{"compound": "HfZr3Ti2N6", "space_group": "P-3m1", "system": "+3% uniaxial strain along [11-20], other dimensions held", "method": "PBE", "density of states within about 0.4 eV of the Fermi energy [states/eV per atom]": 0.354}